DFT results

Calculations on CaZrSeO<sub>6</sub> (P312) ((11-20)-plane biaxial strain: -0.8%) with DFT-r2SCAN yield a strain energy of 1.097 meV per atom and an average in-plane stress (σ<sub>xx</sub> + σ<sub>yy</sub>)/2 (tensile > 0) of -1.377 GPa.

Calculations on CsKCu<sub>2</sub>C<sub>4</sub> (P4/mmm) ((001)-plane biaxial strain: +1%) with DFT-r2SCAN yield a strain energy of 0.527 meV per atom and an average in-plane stress (σ<sub>xx</sub> + σ<sub>yy</sub>)/2 (tensile > 0) of 0.395 GPa.

With DFT-PBEsol, we obtain for K<sub>4</sub>WO<sub>5</sub> (I4) (+2% biaxial strain in (110), no Poisson relaxation) a strain energy of 2.552 meV per atom and an average in-plane stress (σ<sub>xx</sub> + σ<sub>yy</sub>)/2 (tensile > 0) of 1.350 GPa.

With DFT-PBEsol, we obtain for Ba5SrTi4O14 (Amm2) (-0.5% uniaxial strain along [001]) a strain energy of 0.222 meV per atom and a uniaxial stress (tension positive) of -0.886 GPa.

Calculations on ordered PbS<sub>0.2</sub>Se<sub>0.8</sub> (C2/m) ((001)-plane biaxial strain: +2%) with DFT-r2SCAN yield a strain energy of 6.858 meV per atom and an average in-plane stress (σ<sub>xx</sub> + σ<sub>yy</sub>)/2 (tensile > 0) of 1.890 GPa.

Calculations on Cd4HgO5 (C2/m) (+1.2% biaxial strain in the (001) plane) with DFT-r2SCAN yield a strain energy of 1.915 meV per atom and an average in-plane stress (σ<sub>xx</sub> + σ<sub>yy</sub>)/2 (tensile > 0) of 2.025 GPa.

Calculations on Ta<sub>4</sub>Co<sub>7</sub>Ag (R-3m) (-3% [1-100] uniaxial strain) with MACE-MPA-0 (machine-learned potential) yield a strain energy of 8.757 meV per atom and a uniaxial stress (tension positive) of -7.003 GPa.

Calculations on triclinic Mg<sub>2</sub>V<sub>2</sub>O<sub>7</sub> ((001)-plane biaxial strain: +1.5%) with PET-OMAD-S (machine-learned potential) yield a strain energy of 2.681 meV per atom and an average in-plane stress (σ<sub>xx</sub> + σ<sub>yy</sub>)/2 (tensile > 0) of 2.317 GPa.

Calculations on LaRh<sub>2</sub>O<sub>6</sub> (P-31m) ((10-10)-plane biaxial strain: +1.2%) with MACE-MPA-0 (machine-learned potential) yield a strain energy of 2.208 meV per atom and an average in-plane stress (σ<sub>xx</sub> + σ<sub>yy</sub>)/2 (tensile > 0) of 2.131 GPa.

Calculations on Au<sub>8</sub>Ag<sub>3</sub> (C2/m) ((001)-plane biaxial strain: -1.5%) with PET-MAD-S 1.6 (machine-learned potential) yield a strain energy of 2.803 meV per atom and an average in-plane stress (σ<sub>xx</sub> + σ<sub>yy</sub>)/2 (tensile > 0) of -1.645 GPa.

Calculations on pyrite-type SiN<sub>2</sub> (-2.4% [001] uniaxial strain) with GFN1-xTB (tight binding) yield a strain energy of 9.739 meV per atom and a uniaxial stress (tension positive) of -17.35 GPa.

Calculations on Mg6Rh2Pt (P-3m1) (-2% biaxial strain in the (0001) plane) with PET-OMAD-S (machine-learned potential) yield a strain energy of 8.476 meV per atom and an average in-plane stress (σ<sub>xx</sub> + σ<sub>yy</sub>)/2 (tensile > 0) of -4.228 GPa.

With DFT-r2SCAN, we obtain for KO (Cmce) (-0.75% uniaxial strain along [100]) a strain energy of 0.221 meV per atom and a uniaxial stress (tension positive) of -0.402 GPa.

Calculations on YSc<sub>4</sub>Ir<sub>5</sub> (P4/mmm) ((001)-plane biaxial strain: +1.6%) with DFT-r2SCAN (remark: doubtful: the k-mesh, or the interpolation on it, may be too coarse) yield a strain energy of 8.194 meV per atom and an average in-plane stress (σ<sub>xx</sub> + σ<sub>yy</sub>)/2 (tensile > 0) of 4.555 GPa.

With vdW-DF3-opt2, we obtain for wurtzite InSb (shear strain of +3.38% between the [11-20] and [0001] directions) a strain energy of 1.851 meV per atom and a τ of 0.495 GPa.

With PET-OMat-S (machine-learned potential), we obtain for trigonal BaSi<sub>2</sub> (P-3m1) (+1.5% biaxial strain in (11-20), no Poisson relaxation) a strain energy of 3.659 meV per atom and an average in-plane stress (σ<sub>xx</sub> + σ<sub>yy</sub>)/2 (tensile > 0) of 1.452 GPa.

Calculations on zinc-blende HgSe (F-43m) (+4.5% shear strain between [001] and [110]) with DFT-r2SCAN yield a strain energy of 3.890 meV per atom and a τ of 0.947 GPa.

With EAM (force field), we obtain for Ti<sub>3</sub>Pd<sub>5</sub> (P4/mmm) (+2.4% [100] uniaxial strain) a strain energy of 0.145 meV per atom and a uniaxial stress (tension positive) of 0.065 GPa.

Calculations on ordered HgS<sub>0.6</sub>Se<sub>0.4</sub> (Cm) (uniaxial strain ∥ [010]: +2.4%, transverse dimensions constant) with DFT-PBEsol yield a strain energy of 3.819 meV per atom and a uniaxial stress (tension positive) of 1.934 GPa.

Calculations on Zn7HgSe7Te (P3m1) (+2% uniaxial strain along [0001], other dimensions held) with PET-OMat-S (machine-learned potential) yield a strain energy of 3.074 meV per atom and a uniaxial stress (tension positive) of 1.924 GPa.

With DFT-PBEsol, we obtain for Os2PO5 (I41/amd) (-3% uniaxial strain along [001], other dimensions held) (remark: doubtful) a strain energy of 7.739 meV per atom.

With DFT-r2SCAN, we obtain for Cu<sub>6</sub>Sn (R-3m) (+2.25% biaxial strain in (10-10), no Poisson relaxation) (remark: doubtful) a strain energy of 11.54 meV per atom.

Calculations on Pb<sub>2</sub>Cd<sub>2</sub>SnS<sub>5</sub> (I4mm) ((110)-plane biaxial strain: -1%) with GAM yield a strain energy of 1.729 meV per atom and an average in-plane stress (σ<sub>xx</sub> + σ<sub>yy</sub>)/2 (tensile > 0) of -0.863 GPa.

Calculations on Fe<sub>2</sub>Co<sub>2</sub>Al<sub>3</sub>Si (P4/mmm) (+2% [001] uniaxial strain) with SevenNet-0 (machine-learned potential) yield a strain energy of 2.491 meV per atom and a uniaxial stress (tension positive) of 3.444 GPa.

With DFT-r2SCAN, we obtain for ordered GaSb<sub>0.25</sub>As<sub>0.75</sub> (Cm) (+3% [001] uniaxial strain) a strain energy of 7.357 meV per atom and a uniaxial stress (tension positive) of 3.171 GPa.

Calculations on LaAgW<sub>2</sub>O<sub>8</sub> (I-4) (+1% [110] uniaxial strain) with DFT-r2SCAN yield a strain energy of 0.304 meV per atom and a uniaxial stress (tension positive) of 0.832 GPa.

Calculations on InGaS<sub>3</sub> (Cmc2<sub>1</sub>) (+1% [001] uniaxial strain) with PET-OMAD-S+D3(BJ) (machine-learned potential) yield a strain energy of 0.733 meV per atom and a uniaxial stress (tension positive) of 1.109 GPa.

Calculations on LiH4PCO3 (P21/c) (+2.4% uniaxial strain along [010]) with SevenNet-0+D3(BJ) (machine-learned potential) yield a strain energy of 0.613 meV per atom and a uniaxial stress (tension positive) of 0.896 GPa.

With r2SCAN+D3(BJ), we obtain for C<sub>28</sub>H<sub>16</sub>N<sub>2</sub> (C2/c) (shear strain of +1.2% between the [010] and [001] directions) a strain energy of 0.015 meV per atom and a τ of -0.003 GPa.

Calculations on In<sub>6</sub>TeSe<sub>2</sub>S<sub>3</sub> (P3m1) (-3% [11-20] uniaxial strain) with optPBE-vdW yield a strain energy of 4.732 meV per atom and a uniaxial stress (tension positive) of -1.636 GPa.

With MACE-MPA-0 (machine-learned potential), we obtain for tetragonal Mo<sub>2</sub>B ((100)-plane biaxial strain: +3%) a strain energy of 30.28 meV per atom and an average in-plane stress (σ<sub>xx</sub> + σ<sub>yy</sub>)/2 (tensile > 0) of 12.59 GPa.

With PET-OMat-S+D3(BJ) (machine-learned potential), we obtain for Cs<sub>2</sub>UO<sub>4</sub> (I4/mmm) ((001)-plane biaxial strain: +1.5%) a strain energy of 4.016 meV per atom and an average in-plane stress (σ<sub>xx</sub> + σ<sub>yy</sub>)/2 (tensile > 0) of 2.015 GPa.